D022 TiAl3 (space group I4/mmm)
functional: PBEsol
remark: doubtful
Drude plasma energy (along c): 4.037 eV

TaGeSi (space group P4/nmm), on the lattice of WGeSi
functional: PBEsol
density of states within about 0.2 eV of the Fermi level: 0.257 states/eV per atom
Drude plasma energy (mean over directions): 5.797 eV
Drude plasma energy (in the basal plane): 6.141 eV
Drude plasma energy (along c): 5.038 eV
resistivity times mean free path, ρλ (mean over directions): 12.63 10⁻¹⁶ Ω m²
resistivity times mean free path, ρλ (in the basal plane): 11.62 10⁻¹⁶ Ω m²